As2CaSn (space group I-42d, #122); r2SCAN+D3(BJ)-ATM; V/N: 29 Å³ per atom
silver hexafluorotitanate (space group P-31m, #162); DFT-PBEsol (remark: doubtful: the cell is unstable against strain in DFT); second-order elastic constant C11: 65.34 GPa; second-order elastic constant C12: 54.58 GPa; second-order elastic constant C13: 63.48 GPa; second-order elastic constant C33: 88.24 GPa; second-order elastic constant C44: 3.83 GPa
Ca2MgO3 (space group P-3m1, #164); r2SCAN+D4; m_h* (harmonic average over directions): 0.943 m0
wurtz-stannite Ag2S4SiZn, (001) plane strained biaxially by +1%; DFT-r2SCAN; largest S–ligand distance in the first coordination shell: 2.592 angstrom; out-of-plane strain ε_⊥ for the (001) orientation: -0.767 %
Ti2Ta2C3 (space group C2/m); DFT-PBEsol; formation enthalpy: -0.9 eV atom⁻¹
TiGeO4 (space group I-4m2); DFT-r2SCAN; static relative permittivity: 16
La2Se4Sr (space group Fd-3m, #227); DFT-r2SCAN; V/N: 36 Å³ per atom
Al2C2MoTi3 (space group P3m1, #156); PET-OMat-S (machine-learned potential); lowest optical-branch frequency at the BZ center (negative for an imaginary mode): 90.31 cm⁻¹